Ta2NbN3 [R32], point defect Zr_Ta, site fraction 1/8 by r2SCAN → lattice constant a 5.120 Å, lattice constant c 8.655 Å, mean distance from the doped site to its 6 nearest neighbours 2.277 Å, change in volume per atom 1.070 %
LaI3 [R-3] by r2SCAN+rVV10 → volume 47.6 Å³/atom
ScTlS2 [P6_3/mmc] by HSE06 → calculated smallest direct gap 2.710 eV
alpha-SnO, 2D form, 4-layer-thick film by PBE+D3(BJ) → cleavage energy 0.58 J/m2